Simulation summary

CaMg5Se6 (C2/m) by DFT (r2SCAN) → highest phonon frequency ω_max 322 cm⁻¹, highest LO phonon frequency at Γ 322 cm⁻¹, average phonon wavenumber 162 cm⁻¹, Debye temperature from the mean lattice vibrational frequency 311 K, maximum phonon gap width Δω_max 0 cm⁻¹, zero-point energy (ZPE) 30.2 meV atom⁻¹
CrMoS4 (P-6m2) by r2SCAN+rVV10 (remark: may be too low, without LO-TO splitting) → highest phonon frequency ω_max 474 cm⁻¹
CaAl2S4 (Pnma, no. 62) by DFT (r2SCAN) → highest phonon frequency ω_max 529 cm⁻¹, highest LO phonon frequency at Γ 529 cm⁻¹, average phonon wavenumber 255 cm⁻¹, Debye temperature from the mean lattice vibrational frequency 489 K, maximum phonon gap width Δω_max 8 cm⁻¹, zero-point energy (ZPE) 47.4 meV atom⁻¹
Cu2Cr3TaS8 (R-3m, no. 166) by DFT (r2SCAN) (remark: has imaginary modes; may be too low, without LO-TO splitting) → highest phonon frequency ω_max 412 cm⁻¹
Ca3As4 (Fdd2, no. 43) by r2SCAN+rVV10 → highest phonon frequency ω_max 252 cm⁻¹, highest LO phonon frequency at Γ 252 cm⁻¹, average phonon wavenumber 152 cm⁻¹, Debye temperature from the mean lattice vibrational frequency 292 K, maximum phonon gap width Δω_max 0 cm⁻¹, zero-point energy (ZPE) 28.3 meV atom⁻¹
Rh2(SO4)3 (R-3, no. 148) by DFT (r2SCAN) → highest phonon frequency ω_max 1248 cm⁻¹, highest LO phonon frequency at Γ 1248 cm⁻¹, average phonon wavenumber 523 cm⁻¹, Debye temperature from the mean lattice vibrational frequency 1003 K, maximum phonon gap width Δω_max 318 cm⁻¹, zero-point energy (ZPE) 97.2 meV atom⁻¹
antiperovskite Ca3SbN by DFT (r2SCAN) → highest phonon frequency ω_max 476 cm⁻¹, highest LO phonon frequency at Γ 428 cm⁻¹, average phonon wavenumber 204 cm⁻¹, Debye temperature from the mean lattice vibrational frequency 392 K, maximum phonon gap width Δω_max 0 cm⁻¹, zero-point energy (ZPE) 38.0 meV atom⁻¹
KBiW2O8 (C2/c, no. 15) by DFT (r2SCAN) → highest phonon frequency ω_max 940 cm⁻¹, highest LO phonon frequency at Γ 935 cm⁻¹, average phonon wavenumber 345 cm⁻¹, Debye temperature from the mean lattice vibrational frequency 662 K, maximum phonon gap width Δω_max 42 cm⁻¹, zero-point energy (ZPE) 64.2 meV atom⁻¹